stillwellite-type BBaO5P was studied in DFT-r2SCAN, where its G-modulus equals 47 GPa and its tensile modulus equals 119 GPa.
Within r²SCAN+rVV10, (NO2)AsF6 (P-1) is found to have a formation energy per atom of -1.70 eV atom⁻¹.
Br8Na2Pb3 (R-3m) was studied in r²SCAN+rVV10, where its bulk modulus B0 equals 17 GPa.
Within DFT-HSE06, orthorhombic N2SiZn is found to have a theoretical lowest direct bandgap of 5.16 eV, a D_calc of 4.90 g/cm³ and a decomposition energy (negative if stable) of -184 meV per atom.